Calculated properties

According to DFT-PBEsol, MoTaN2 (space group P-6m2) has a N(E) within ~0.2 eV of E_F of 0.509 states/eV per atom and an average electron speed at the Fermi level of 3.634 10⁵ m/s.
At the DFT-PBEsol level, Li2LaNdO4 (space group I-4m2) shows a formation energy of -2.75 eV per atom.
According to DFT-PBE, Ag6ZnIn (space group P4/mmm) (-1.6% uniaxial strain along [100]) has a calculated E_g of 0.00 eV.
At the DFT-PBE level, Zr2Si2SO7 (space group Cm) shows a m_e* of 2.07 mₑ.
According to DFT-PBEsol, HfZrV2W2 (space group Pmma) has a V/N of 16.9 Å^3/atom.
According to DFT-PBEsol, orthorhombic RuB2 (remark: without LO-TO splitting) has a maximum zone-center phonon frequency (no LO-TO splitting) of 832 cm^-1.
According to DFT-r2SCAN, Na3WN3 (space group Cc) (remark: doubtful) has a harmonic average of the effective mass of holes over crystal directions of 3.066 mₑ.
According to MACE-MPA-0 (machine-learned potential), In3PAs2 (space group Pmm2) (remark: without LO-TO splitting) has a maximum zone-center phonon frequency (no LO-TO splitting) of 311 cm^-1.
At the rSCAN level, GaAlN2 (space group Cm) shows a calculated minimum direct energy gap of 3.539 eV.
At the DFT-r2SCAN level, Al4HfZrC5 (space group R3m) (-1% biaxial strain in the (0001) plane) shows a lattice strain Δd/d_0 of the (0001) planes of 0.407 %.
According to DFT-PBEsol, V4CN3 (space group Pm-3m) (-2.4% uniaxial strain along [001]) has a V/N of 8.4 Å^3/atom.
At the PBE+D3(BJ) level, NbWMo2Se8 (space group Pmm2) (-1.5% biaxial strain in the (010) plane) shows a strain energy of 6.682 meV/atom and an average in-plane stress (tensile positive) of -3.435 GPa.
At the PBE+D3 level, In3Ga2AlP6 (space group Cm) shows a harmonic average of the effective mass of holes over crystal directions of 0.243 mₑ.
At the DFT-r2SCAN level, Li3Bi (space group Fm-3m) (at 2 GPa) shows a V/N of 17.9 Å^3/atom.
At the r2SCAN+D3(BJ) level, CuBiSeCl2 (space group Cmcm) (on the lattice of CuBiSCl2) shows an average nearest-neighbor distance of 2.580 Å and a Se-site bond length averaged over the 2 nearest neighbours of 2.283 Å.
According to SevenNet-0 (machine-learned potential), HfNb2N3 (space group Immm) has a frequency of the lowest Γ-point optical mode (negative values denote imaginary frequencies) of -123.3 cm^-1.